DFT results

Within RPBE, AlCu in Pm-3m (at the lattice parameters of CuIn) is found to have an electronic DOS in a window of about ±0.2 eV centered on the Fermi energy of 0.486 states/eV per atom and an average band velocity magnitude at E_F of 9.802 10⁵ m/s.